Computed values

crystal; space group; theory; result
NbZnIn₂; P4/mmm, No. 123; DFT (PBEsol); average volume per atom 18 Å3/atom
ordered BeSe₀.₂₅S₀.₇₅; Amm2, No. 38; HSE06 hybrid DFT; "ρ_calc 2.799 g/cm³; average nearest-neighbour interatomic distance 2.107 angstrom; a-axis length 3.500 angstrom; lattice parameter b 8.393 angstrom; length of lattice vector c 8.532 angstrom; average distance between S and its 4 nearest neighbours 2.115 angstrom"
CdPb₄Te₅; I4/mmm, No. 139; DFT (PBEsol); theoretical bandgap energy 0.2 eV
In₃NPAs; Cm, No. 8; r2SCAN meta-GGA; "a-axis length 13.34 angstrom; lattice parameter b 3.996 angstrom; length of lattice vector c 5.617 angstrom; ρ_calc 5.678 g/cm³; average nearest-neighbour interatomic distance 2.321 angstrom; mean nearest-neighbour distance of In 2.209 angstrom"